DFT results

crystal, symmetry, theory, result
NaLiMoO4, "P4122, No. 91", r²SCAN, energy above competing phases 21 meV/atom
BaCdZnO3, "C2/m, No. 12", r²SCAN, energy above competing phases 44 meV/atom
BaYCuTe3, "Cmcm, No. 63", r²SCAN+rVV10, energy above competing phases -34 meV/atom
LiLu2Pt, "Fm-3m, No. 225", r²SCAN, energy above competing phases 28 meV/atom; states at Fermi level 0.82 per eV per atom